| compound | symmetry | case | method | result |
|---|---|---|---|---|
| HfZr2TiSe8 | P2/m | sheet, 2 layers | r²SCAN+D3(BJ) | cleaving energy 0.37 J/m2 |
| GaIn2PAs2 | P-4m2 | - | GGA-PBEsol | a 4.145 Å; length of lattice vector c 17.70 Å |
| SnZrS2Se2 | Pm | 2D slab, 1 monolayer | PBE+D3(BJ) | cleaving energy 0.36 J/m2 |
| (110) HgNa2O2 surface | I4/mmm | thickness t = 7.4 Å | GGA-PBE | surface formation energy 0.22 J/m2 |